DFT results

## CaRuPb2O6 (calcium ruthenium lead oxide) [R-3]
BLYP results
net moment: 0.18 μB/atom

## Mn2OSe [I-42d]
LDA results
remark: not the ground state
net moment: 2.40 μB/atom